Calculated properties

r2SCANh run on HgSi2O5 in C2 finished: calculated minimum vertical gap between the valence and conduction bands = 5.15 eV, D_calc = 4.40 g cm⁻³, E_compound − E_competing phases = 40 meV atom⁻¹